Computed values

compound & space group & case & method & remark & result \\
\hline
wurtzite aluminium nitride & - & interstitial C, charge +1, spin 1/2, about Cs symmetry, nucleus: Al with 4 N at 1.86 to 1.90 Å, 4.46 Å from the atom with the most spin, mean of 2 alike & r2SCAN on HSE06 geometries & the sign means little, as η is near 1 & aluminum-27 nuclear quadrupole coupling eQV_zz/h -2.46 MHz \\
alpha-aluminum(III) oxide & R-3c, No. 167 & substitutional La impurity at the Al site, charge +1, spin 1/2, about C1 symmetry, nucleus: Al with 6 O at 1.78 to 2.22 Å, 2.22 Å from the atom with the most spin & PBEsol on HSE06 geometries & - & aluminum-27 nuclear quadrupole coupling eQV_zz/h -7.88 MHz; Voronoi atomic spin population ρ -0.002 electrons \\
InGaZnO4 (indium gallium zinc oxide) & P2/m, No. 10 & complex formed by interstitial F and a substitutional Al impurity at the Ga site, Ga and Zn ordered in rows, charge 0, spin 1/2, about C1 symmetry, nucleus: Al with 1 F at 1.78 Å and 5 O at 1.83 to 2.07 Å, part of the defect, 2.07 Å from the atom with the most spin & HSE & - & aluminum-27 nuclear quadrupole coupling eQV_zz/h -8.46 MHz; quadrupolar asymmetry parameter ηQ 0.58; Voronoi atomic spin population ρ -0.003 electrons; PAW-sphere s spin population of the atom -0.001 electrons; p-orbital spin population in the atom's PAW sphere -0.002 electrons \\
Si2N2O & Cmc21 & Al on Si's site, charge +1, spin 1, about C1 symmetry, nucleus: Al with 1 O at 1.67 Å and 3 N at 1.79 to 1.90 Å, part of the defect, 1.88 Å from the atom with the most spin & HSE & the sign means little, as η is near 1 & aluminum-27 nuclear quadrupole coupling eQV_zz/h -11.8 MHz; quadrupolar asymmetry parameter ηQ 0.90 \\
alpha-quartz silicon(IV) oxide & - & complex formed by a substitutional F impurity at the O site and a substitutional Al impurity at the Si site, charge +1, spin 1/2, about C1 symmetry, nucleus: Al with 3 O at 1.65 to 1.72 Å and 1 F at 1.81 Å, part of the defect, 1.72 Å from the atom with the most spin & r2SCAN on HSE06 geometries & HSE06, which gave the structure, may spread the hole too far & aluminum-27 nuclear quadrupole coupling eQV_zz/h -17.8 MHz; Voronoi atomic spin population ρ -0.011 electrons \\
diamond cubic Si & Fd-3m & Al on Si's site next to Pt on Si's site, charge 0, spin 1/2, about C1 symmetry, nucleus: Al with 3 Si at 2.43 to 2.45 Å and 1 Pt at 2.44 Å, part of the defect, 3.86 Å from the atom with the most spin & HSE & - & aluminum-27 nuclear quadrupole coupling eQV_zz/h 10.1 MHz; quadrupolar asymmetry parameter ηQ 0.14; Voronoi atomic spin population ρ 0.020 electrons; PAW-sphere s spin population of the atom -0.002 electrons; p-orbital spin population in the atom's PAW sphere 0.001 electrons; integrated d spin density inside the atomic PAW sphere 0.004 electrons \\
β-trisilicon tetranitride & P63/m, No. 176 & complex formed by a N vacancy defect and a substitutional Al impurity at the Si site, charge +1, spin 1/2, on the N site with 3 Si at a mean 1.73 Å, about Cs symmetry, nucleus: Al with 3 N at 1.77 Å, part of the defect, 3.46 Å from the atom with the most spin & HSE & this charge is never the stable one & aluminum-27 nuclear quadrupole coupling eQV_zz/h 30.4 MHz; quadrupolar asymmetry parameter ηQ 0.14; Voronoi atomic spin population ρ 0.089 electrons; PAW-sphere s spin population of the atom 0.002 electrons; p-orbital spin population in the atom's PAW sphere 0.007 electrons; integrated d spin density inside the atomic PAW sphere 0.004 electrons \\
4H-carborundum & - & complex formed by a C interstitial and a substitutional Al impurity at the Si site, 4H polytype, charge 0, spin 1/2, on the quasi-cubic site of Si, about Cs symmetry, nucleus: Al with 5 C at 1.94 to 2.17 Å, part of the defect, 2.17 Å from the atom with the most spin & PBEsol on HSE06 geometries & - & aluminum-27 nuclear quadrupole coupling eQV_zz/h 17.8 MHz; Voronoi atomic spin population ρ 0.001 electrons \\